DFT results

[HSE06] an In vacancy with added H near the interface of amorphous Al2O3 on bixbyite In2O3(001), 3.7 Å into the bixbyite In2O3 from interface 1 (remark: one site in one model; this method missed its lab check): ε(+2/+1) − E_VBM of bixbyite In₂O₃ = 0.62 eV, ε(+1/-1) − E_VBM of bixbyite In₂O₃ = 1.50 eV, ε(+1/-2) − E_VBM of bixbyite In₂O₃ = 1.43 eV